Q: What does r2SCAN+D3(BJ) give for C8H8Br4 (#14) (at 0.5 GPa)?
A: The m_h* (harmonic average over directions) is 1.416 mₑ.

Q: What does PET-MAD-S 1.6 (machine-learned potential) give for Hg3PdGa2Al3 (P-62m) (on the lattice of Mg3PdGa2Al3)?
A: The C11 is 120.7 GPa, the C12 is 109.8 GPa, the C13 is 85.21 GPa, the C33 is 106.1 GPa and the C44 is -7.48 GPa.